Computed values

V2CoIrSi2 (P-4m2), on the lattice of Nb2CoIrSi2 | HLE17 (remark: doubtful) | effective mass of electrons: 0.40 mₑ
Ge-III | HSE06 | effective mass of electrons: 0.11 mₑ; vs measured: Ge (Fd-3m): electron mass = 0.082 m_e (light electrons (smaller of two masses))
LuZnSbO (P4/nmm) | r2SCAN | effective mass of electrons: 1.17 mₑ
KCaHgSb (P-43m) | TASK (remark: doubtful) | effective mass of electrons: 0.41 mₑ